monoclinic wolframite scandium niobate; derived from first-order quasi-harmonic phonons in HSE06 (with r²SCAN's k-mesh correction); absolute difference between the HSE06 mean linear thermal expansion coefficient from 300 to 1000 K and 5 × 10⁻⁶/K 0.8 ×10⁻⁶ K⁻¹